Simulation summary

| formula | theory | remark | result |
|---|---|---|---|
| splitting of surface-bound SiCl₃OC(CH₃)(CHC(CH₃)(O)) into surface-bound SiCl₂OC(CH₃)(CHC(CH₃)(O)) and one Cl adatom on the CsCl-type RuSi(110) slab terminated by Ru and Si | harmonic transition-state theory on rev-vdW-DF2 | this method missed its lab check on barriers | log10 of the backward rate constant in s⁻¹ (300 °C, per site at unit coverages) -2.9; log10 of the reaction probability per collision from the gas (300 °C) -3.0 |
| loss of one H atom from adsorbed CHOH to the surface, forming HCO* and H*, on Si-terminated WSi₂(112) in the tetragonal phase | harmonic transition-state theory on rev-vdW-DF2 | this method missed its lab check on barriers | log10 of the backward rate constant in s⁻¹ (300 °C, per site at unit coverages) 1.6 |
| elementary step Al(C₂H₅)₂* + TiBr₄* → Al(C₂H₅)₂Br* + TiBr₃* on the Al-terminated (110) surface of γ-TiAl | harmonic transition-state theory on RPBE//rev-vdW-DF2 | may include the slab's own magnetism; the program warned about an electronic state; a reactant or product has no intact minimum | log10 of the backward rate constant in s⁻¹ (300 °C, per site at unit coverages) 10.0 |
| cleavage of chlorine from surface-bound Ta(CH₃)₂Cl, with Ta(CH₃)₂ and Cl both staying adsorbed, on TaSi₂(10-12) terminated by silicon | harmonic transition-state theory on optB88-vdW//rev-vdW-DF2 | the same calculation in rev-vdW-DF2 missed its lab check on barriers | log10 of the backward rate constant in s⁻¹ (300 °C, per site at unit coverages) 9.6 |